Simulation summary

At the r2SCAN+rVV10 level, an F atom (bonded to Zr of the surface) of the adsorbed product of the step WF5* → WF4* + F* (earlier: WF6 dissociates at its bond to F) on bare monoclinic ZrO2(-111) (coverage 0.75 per nm²) (remark: the product may have lower forms) shows an adsorbate–substrate bond distance d(F–Zr) of 1.94 angstrom and a height above the topmost non-hydrogen atom of the adsorbate-free surface of 0.6 angstrom. According to RPBE, Al diffusion in fcc Rh along the Σ3 (111) symmetric tilt grain boundary with tilt axis [1-10] (remark: the same calculation in r2SCAN missed its lab check) has an energy barrier for migration along [1-10] of the pair formed by Al on a Rh site and a Rh vacancy of 1.58 eV and an energy barrier for migration along [11-2] of the pair formed by Al on a Rh site and a Rh vacancy of 1.58 eV. According to LAK on r2SCAN geometries, an O atom (bonded to 2 In and 1 Ga; to 3 In and 1 Ga without the defect; 1.73 Å from the defect) at interstitial H (charge -1; as a hydroxyl; nearest metals Ga at 2.4 Å, In at 2.5 Å, Ga at 2.7 Å, Zn at 2.7 Å and In at 2.7 Å) in amorphous In-Ga-Zn oxide (In:Ga:Zn = 2:1:1) (remark: such values missed their lab check; a learned potential made the glass; metals trap two of the electrons, and in HSE06 such forms are almost never as stable as charge +1; includes a lasting rearrangement of the glass) has a ¹⁷O quadrupole coupling constant (C_Q) of -3.64 MHz. At the r2SCAN+rVV10 level, the band of the antisymmetric deformation of CH3 bonded to N (12 modes per cell) at the reacting site after the step Hf-O-H* + Hf(NMe2)4 → Hf-O-Hf(NMe2)3* + HNMe2 (earlier: HfCl4 binds at O-H and loses Cl as HCl, then H2O replaces the grafted group's Cl with OH, releasing HCl (three times)) on α-cristobalite SiO₂(101) surface with 4.9 single silanol groups per nm² (cell area 1.6 nm²) (remark: such values missed their lab check in r2SCAN+rVV10; the product may have lower forms) shows a min. harmonic freq. in the band of 1446 cm^-1 and a highest harmonic frequency in the band of 1514 cm^-1. According to r2SCAN meta-GGA, an O atom (bonded to 1 In and 2 Ga at 1.89 to 2.14 Å) in a-InGaZnO (In:Ga:Zn = 3:2:1) (undefected host, quenched structure no. 3) (remark: such values missed their lab check; a learned potential made the glass) has a ¹⁷O quadrupole coupling constant (C_Q) of 4.27 MHz and an electric field gradient asymmetry parameter of 0.21. At the r2SCAN-D4//ωB97X-D3(BJ) level, the reactant complex of the gas-phase ligand exchange GaF3 + Si(CH3)3(N(CH3)2) → Ga(N(CH3)2)F2 + SiF(CH3)3 (spin singlet) (remark: not checked against measurements) shows a 298 K enthalpy referenced to the isolated reactants of -185.3 kJ/mol. At the r2SCAN+rVV10 level, the reaction Sn* + 4 F* + 2 NH3(g) → Sn vacancy + SnF4(NH3)2(g) at a top Sn atom (originally bonded to 6 F) on (001) SnF₄ surface (1.65 nm² surface cell) (remark: not checked against measurements) shows a ΔE_rxn per atom removed (overall reaction) of 1.99 eV. At the r2SCAN meta-GGA level, Mo2C (space group Pbcn) (ζ-Fe2N-type structure, axes a < c < b, in shear on (010) along [100], other stresses relaxed) (remark: past the first instability in r2SCAN) shows a strain normal to the shear plane at 17.5% shear strain of -0.2 %, a strain normal to the shear plane at 21% shear strain of -0.4 %, a strain normal to the shear plane at 24.5% shear strain of 0.0 % and a strain normal to the shear plane at 28% shear strain of 0.5 %. According to r2SCAN meta-GGA, a Ga atom (bonded to 4 O; 3.71 Å from the defect) at an O vacancy holding one H (charge -1; as H on metal; the missing O was bonded to 3 Ga; nearest metals Ga at 1.6 Å, Ga at 2.1 Å, Ga at 2.9 Å, In at 3.1 Å and In at 3.4 Å) in a-In-Ga-O (cation ratio In:Ga = 1:2) (remark: such values missed their lab check; a learned potential made the glass; metals trap two of the electrons, and in HSE06 such forms are almost never as stable as charge +1; includes a lasting rearrangement of the glass) has a ⁷¹Ga quadrupole coupling constant (C_Q) of -14.9 MHz and an electric field gradient asymmetry parameter of 0.73. At the r2SCAN on r2SCAN+rVV10 geometries level, 2H-phase MoS₂ (P63/mmc) with 1% Se-for-S substitution (dopant concentration 3.7×10²⁰ cm⁻³) (periodically doped bulk layered solid, neutral dopants, cell held at the pristine r2SCAN+rVV10 size and shape, no spin-orbit interaction) (remark: the same calculation in HSE06 missed its lab check) shows a calculated Δ(E_C − E_V) on doping for the host-like band edges of -0.004 eV. At the r2SCAN on HSE06 geometries level, Mn on Ga's site next to interstitial N in wurtzite GaN (space group P63mc) (charge +1, spin 2, about Cs symmetry, nucleus: Ga with 4 N at 1.90 to 2.01 Å, 3.44 Å from the atom with the most spin, mean of 2 alike) (remark: a state with opposed spins is lower; not HSE06's ground state) shows a ⁶⁹Ga quadrupole coupling constant of 49.8 MHz and a Voronoi atomic spin population ρ of 0.030 electrons. According to r2SCAN meta-GGA, Ru at the Mo/TiN coincidence phase boundary, (110) plane of Mo against the N-terminated (111) plane of TiN (solute coverage 1 atom per 0.98 nm², 14:13 coincidence cell, 0.8° rotation, TiN strained 0.2% and -2.7%) (remark: this method missed its lab check; an idealized interface, with no sites tried inside the TiN; the fracture surfaces are metastable) has a Rice-Wang change in cleavage work per impurity atom (negative when embrittling), impurity left on the Mo side of the cleaved interface of -0.41 eV and a Δ(2γ_int), solute on the Mo fracture surface of -0.07 J/m2. At the optB88-vdW//rev-vdW-DF2 level, atomic Cl adsorbed on Si-terminated CoSi2(111) precovered with 3.4 acac per nm² (1.49 nm² cell, acac: acetylacetonate) (remark: the same calculation in rev-vdW-DF2 missed its lab check on clean surfaces; the surface itself rearranges; the layer has a lower arrangement that the search missed) shows an adsorption energy ΔE_ads (exothermic negative) of -3.59 eV. At the r2SCAN meta-GGA level, an In atom (bonded to 6 O at 2.10 to 2.55 Å) in a-In-Ga-O (cation ratio In:Ga = 1:1) (undefected host, quenched structure no. 5) (remark: such values missed their lab check, which had only other elements; a learned potential made the glass) shows a C_Q(¹¹⁵In) of 267 MHz and an electric field gradient asymmetry parameter of 0.23. According to RPBE on r2SCAN geometries, rhenium diffusing by the vacancy mechanism in ScAl (space group Pm-3m, #221) (Re substituting for Sc together with an Sc vacancy as the initial state, whose lowest-energy solute-vacancy complex places Re on an Al site) (remark: not checked against measurements; the host rearranges differently round the pair and the lone vacancy) has a solute–vacancy binding enthalpy at 0 K (positive when the pair is bound) of 0.83 eV. According to rev-vdW-DF2, the band of the bend of OH bonded to two Hf (mixed with the symmetric Hf-O stretch of OH bonded to two Hf; antisymmetric Hf-O stretch of O bonded to four Hf; the 7th highest in wavenumber of 7 such; one mode per cell) at the reacting site before the step O-H* + O-Hf(OH)3* → (O)2Hf(OH)2* + H2O (earlier: HfCl4 binds at O-H and loses Cl as HCl, then H2O replaces the grafted group's Cl with OH, releasing HCl (three times)) on hydroxyl-terminated monoclinic HfO₂(-111) with 2.3 terminal and 2.3 bridged OH per nm² (cell area 1.3 nm²) (remark: not checked against measurements; less sure, as it couples to atoms that were held) has an infrared intensity I_⊥ (per cell, field perpendicular to the surface plane) of 0.1 km/mol.